{"compound": "KCN5O2", "space_group": "Cc", "method": "evGW0@PBEsol", "calculated smallest direct gap [eV]": 6.846}
{"compound": "Nb2Ru3Sn2", "space_group": "R3m", "method": "DFT (r2SCAN)", "remark": "doubtful: the gap is so narrow that the bands may be inverted", "hole mass (harmonic mean over directions) [m_e]": 0.980}
{"compound": "C5H10N2NiO8", "space_group": "P-1", "method": "BEEF-vdW", "remark": "without LO-TO splitting", "top optical phonon [cm-1]": 3571}
{"compound": "WVSSe2Te", "space_group": "P3m1", "method": "r²SCAN+rVV10", "net moment [μB/atom]": 0.17}